Ge4S2SeTe in Cm by PET-OMat-S (machine-learned potential) (remark: doubtful: it relaxed to a cell whose proportions differ from the given one's by over 8%; without LO-TO splitting) -> highest Γ-point phonon frequency 248 cm^-1